First-principles data

* TaF5 adsorbed on the hydroxylated (0001) surface of α-Al2O3, with 15.3 bridging OH groups per nm², coverage 0.73 × 10¹⁴ cm⁻², molecular state: r2SCAN+rVV10 (remark: not checked against measurements; counts from the monomer, though the vapour can be largely dimers; a bond of the surface opens) ΔE_ads (negative means binding) -2.01 eV
* AlH2(EtCp) adsorbed on Al/Ir-terminated IrAl(110): RPBE//rev-vdW-DF2 (remark: the same calculation in rev-vdW-DF2 missed its lab check; a bond is so stretched that an adsorbate may be little more than its pieces; a pose with a barely broken bond is lower; some starts fell apart, so it may be short-lived) binding energy to the surface (negative if bound) -1.89 eV, formation energy (reference species: Al(s), CH4(g), H2(g)) 6.77 eV
* hexafluoroacetylacetone (enol) adsorbed on Ru(0001), with a full layer of H in fcc hollows, coverage 0.99 × 10¹⁴ cm⁻², molecular state: vdW-DF2 (remark: not checked against measurements) ΔE_ads (negative means binding) -0.53 eV
* SiBr4 on the bare iridium (111) surface, coverage 0.98 × 10¹⁴ cm⁻², molecular state: r2SCAN+rVV10 (remark: this method missed its lab check; at best metastable, as a reacted form is lower in r2SCAN+rVV10) ΔE_ads (negative means binding) -2.03 eV
* CH4 adsorbed on bare Co(0001), coverage 1.19 per nm², intact: rev-vdW-DF2 (remark: the same calculation in r2SCAN+rVV10 missed its lab check) ΔE_ads (negative means binding) -0.12 eV
* EtCOOH adsorbed on fluorinated monoclinic HfO2(-111), with 18.3 F per nm², coverage 0.76 × 10¹⁴ cm⁻², molecular state: ωB97M-V//r2SCAN+rVV10 (remark: not checked against measurements; the surface is metastable, as it has a lower form; a bond of the surface opens) ΔE_ads (negative means binding) -1.56 eV
* SiMe4 adsorbed on bare rutile TiO2(110), coverage 0.87 × 10¹⁴ cm⁻², molecular state: HSE06-D3//r2SCAN+rVV10 (remark: not checked against measurements; depends on the slab's thickness) ΔE_ads (negative means binding) -0.98 eV
* SiCl4 on bare beta-Si3N4(0001), coverage 0.67 × 10¹⁴ cm⁻², molecular state: RPA+rSE@PBEsol//r2SCAN+rVV10 (remark: not checked against measurements; the surface is metastable, as it has a lower form; at best metastable, as a reacted form is lower in r2SCAN+rVV10) ΔE_ads (negative means binding) -2.72 eV
* cyclic surface species [CH2CH2CH2CH2CH2] on the Si termination of Mo3Si(110): optB88-vdW//rev-vdW-DF2 (remark: the same calculation in rev-vdW-DF2 missed its lab check) binding energy to the surface (negative if bound) -0.57 eV, E_f (vs. CH4(g), H2(g)) 2.91 eV
* Si2Cl6 adsorbed on hydroxylated bixbyite Y2O3(111), with 3.1 bridging OH per nm², coverage 0.52 per nm², intact: HSE06-D3//r2SCAN+rVV10 (remark: not checked against measurements; partly dissociated, with a bond stretched by over 18%; at best metastable, as a reacted form is lower in r2SCAN+rVV10) ΔE_ads (negative means binding) -3.20 eV
* SiCl4 on 1 ML H-capped Ge(111) (one H atop each top Ge), coverage 0.80 × 10¹⁴ cm⁻², molecular state: RPBE-D3//r2SCAN+rVV10 (remark: not checked against measurements) ΔE_ads (negative means binding) -0.29 eV
* NH3 on the fluorinated rutile GeO2(110) surface carrying 5.6 terminal and 5.6 bridging F atoms per nm², coverage 0.93 × 10¹⁴ cm⁻², molecular state: HSE06-D3//r2SCAN+rVV10 (remark: not checked against measurements; depends on the slab's thickness) ΔE_ads (negative means binding) -0.33 eV